Task: estimate the r²SCAN ΔSCF on HSE06 geometries result for a Si atom (bonded to 1 F at 1.58 Å and 3 O at 1.60 to 1.62 Å; bonded to the added F; 3.8 Å into the amorphous SiO2 from the interface) at an O dangling bond (backed by one Si) with F in place of the O (charge 0; 5.4 Å into the amorphous SiO2 from the interface) in a stack of SiO2-covered Si(001) (model #3) (remark: atoms' shifts narrowly missed their lab check; one small model of the interface; the frozen core made Si's shifts 12% too large in test molecules).
Answer: core-level Si 2p binding-energy shift (relative to the same atom without the defect) 0.66 eV